Simulation summary

Measurements on BTa2 (I4/mcm) find a density of 15.18 g/cm³ (C16, X-ray density) and a = 5.778, c = 4.864 Å (CuAl2 type, X-ray diffraction).
Q: What does DFT-r2SCAN give for BTa$_{2}$ in No. 140?
A: The calculated density is 15.15 g/cc, the mean NN distance is 2.463 angstrom, the lattice constant a is 5.793 angstrom, the unit-cell edge length c is 4.868 angstrom and the average Ta-site bond length (15 nearest neighbors) is 2.858 angstrom.

When FLi (Fm-3m) is measured, the density is 2.64 g/cm³ (NaCl type) and a = 4.01 Å.
Q: What does DFT (LDA) give for rocksalt FLi?
A: The calculated density is 2.899 g/cc, the mean NN distance is 1.951 angstrom, the lattice constant a is 3.902 angstrom and the average Li-site bond length (6 nearest neighbors) is 1.951 angstrom.

Task: estimate the DFT-PBEsol result for Ge$_{2}$Se$_{2}$SnTe in No. 44.
Answer: calculated density 6.119 g/cc, mean NN distance 2.770 angstrom, lattice constant a 4.083 angstrom, b 5.823 angstrom, unit-cell edge length c 12.54 angstrom and average Ge-site bond length (6 nearest neighbors) 2.892 angstrom

Experiment gives unstrained OZn (rock salt, Fm-3m) a density of 6.91 g/cm³.
Task: estimate the DFT-PBEsol result for rocksalt OZn in No. 225 (-0.5% biaxial strain in the (001) plane).
Answer: calculated density 6.951 g/cc, mean NN distance 2.126 angstrom, shortest center-to-vertex distance in the O coordination polyhedron 2.126 angstrom, first-shell O bond distance (max.) 2.150 angstrom and ε$_{zz}$ (z normal to the (001) plane) 0.604 %

Task: estimate the DFT (LDA) result for Ge$_{3}$NbNi$_{4}$ in No. 6.
Answer: calculated density 8.896 g/cc, mean NN distance 2.354 angstrom, lattice constant a 4.897 angstrom, b 3.915 angstrom, unit-cell edge length c 5.362 angstrom and conventional unit-cell parameter β 97.87 degrees

Task: estimate the DFT-PBE result for O$_{6}$PbSrTiZr in No. 216 (+1.2% biaxial strain in the (001) plane).
Answer: calculated density 6.453 g/cc, mean NN distance 2.170 angstrom, shortest center-to-vertex distance in the Zr coordination polyhedron 2.080 angstrom, first-shell Zr bond distance (max.) 2.112 angstrom and ε$_{zz}$ (z normal to the (001) plane) -0.746 %

Task: estimate the DFT-PBEsol result for As$_{3}$Ba$_{4}$ in No. 220.
Answer: calculated density 5.347 g/cc, mean NN distance 3.283 angstrom, lattice constant a 9.870 angstrom and average As-site bond length (8 nearest neighbors) 3.421 angstrom

Task: estimate the DFT-PBEsol result for Co2Ni2Ru in R-3m (remark: not the ground state).
Answer: calculated density 10.04 g/cc, mean NN distance 2.457 angstrom, lattice constant a 2.522 angstrom, unit-cell edge length c 30.30 angstrom and average Ru-site bond length (12 nearest neighbors) 2.537 angstrom

Q: What does DFT-PBEsol give for N$_{5}$Ti$_{2}$VW$_{2}$ in No. 107?
A: The calculated density is 10.25 g/cc, the mean NN distance is 2.075 angstrom, the lattice constant a is 2.981 angstrom, the unit-cell edge length c is 21.32 angstrom and the average W-site bond length (6 nearest neighbors) is 2.133 angstrom.

Experiment gives O3W (P4/nmm) a = 5.25, c = 3.915 Å (tetragonal, above 700 °C). Experiment gives O3W (P21/c) a density of 7.16 g/cm³ (specific gravity).
Task: estimate the DFT-PBE result for alpha-O$_{3}$W in No. 129.
Answer: calculated density 6.718 g/cc, mean NN distance 1.830 angstrom, lattice constant a 5.343 angstrom, unit-cell edge length c 4.015 angstrom and minimum pair distance r$_{min}$ around W sites 1.752 angstrom

Q: What does DFT-PBEsol give for AlAs$_{5}$B$_{4}$ in No. 160?
A: The calculated density is 4.847 g/cc, the mean NN distance is 2.101 angstrom, the lattice constant a is 3.471 angstrom, the unit-cell edge length c is 43.81 angstrom and the average first-shell bond length around the As site is 2.103 angstrom.

Q: What does PBE+D3(BJ) give for Cu$_{2}$Sb$_{2}$Se$_{5}$ in No. 164?
A: The calculated density is 6.639 g/cc, the mean NN distance is 2.666 angstrom, the lattice constant a is 3.830 angstrom, the unit-cell edge length c is 15.07 angstrom and the average first-shell bond length around the Se site is 2.650 angstrom.